Computed values

RPA, on RPBE's structures gives TiNb2C2(11-1) [C2/c] (sites: 1) an adsorption energy ΔE_ads of Cl at the random-phase approximation (RPA) level of -2.99 eV.
r2SCAN+U gives the (10-17) surface of nickel stannate (NiSnO3) [R-3] a surface energy γ of 1.19 J/m^2.
r²SCAN gives the (100) surface of antiperovskite Sc3InN [Pm-3m] a r2SCAN molecular adsorption energy of H2O of -0.80 eV.
r²SCAN predicts that Zr15NiSi16 [Cm] has a shear modulus of 82 GPa and a Young's modulus of elasticity of 207 GPa.
BEEF-vdW, on RPBE's structures predicts that ScTi5N6(10-1) [C2/m] has an O adsorption energy (BEEF-vdW) of -0.52 eV.
r²SCAN gives La3Ag3As4 [I-43d] a heat of formation of -0.91 eV atom⁻¹.
r2SCAN+U gives MnGeO4 [I41md] a largest atom-resolved magnetic moment of 2.58 μ_B, a magnetisation μ0M of 0.00 T and a lowest energy among non-FM spin configurations, referenced to FM of -14 meV per magnetic atom.
r2SCAN+rVV10 gives ScWOs [Imma] a shear modulus of 80 GPa and a Young's modulus of elasticity of 216 GPa.
r²SCAN predicts that ordered In0.5Al0.5Bi(116) [I-42d] has a surface energy γ of 0.45 J/m^2.
r2SCAN+rVV10 gives the (22-1) surface of K3GdBr6 [C2] a surface energy γ of 0.22 J/m^2.
r²SCAN gives MgCuAs [Pnma] a crystal density of 5.56 g/cc, a formation energy with respect to competing phases of 13 meV atom⁻¹ and an E_coh of 3.26 eV atom⁻¹.
r²SCAN predicts that GdAlSi [I41md] has a computed VBM–CBM gap of 0.00 eV.
r²SCAN predicts that Li2Ni3AlO6 [C2] has a volume of 8.5 Å^3/atom.
In experiments on K2Ag2GeSe4 (orthorhombic), the density is 4.56 g/cm³ (X-ray density). r2SCAN+rVV10 predicts that K2Ag2GeSe4 [Fddd] has a crystal density of 4.63 g/cc, a formation energy with respect to competing phases of -12 meV atom⁻¹ and an E_coh of 3.28 eV atom⁻¹.
r²SCAN gives monoclinic double perovskite strontium gadolinium tantalate a K0 of 146 GPa.
r2SCAN+rVV10 gives the (112) surface of La16Pd15AuSb32 [I-42m] a surface energy γ of 0.95 J/m^2.